{"formula": "Be3ZnTe3S", "sg": "Imm2, no. 44", "case": "Cm order with 42% unlike pairs", "xc": "LDA", "remark": "doubtful: it includes the strain energy of another functional's geometry", "relative energy E_rel (reference: R3m ordering) [meV atom⁻¹]": 4.946}
{"formula": "Mo3WSe8", "sg": "Cm, no. 8", "xc": "r2SCAN+rVV10", "remark": "doubtful: it includes the strain energy of another functional's geometry", "relative energy E_rel (reference: R3m ordering) [meV atom⁻¹]": 0.095}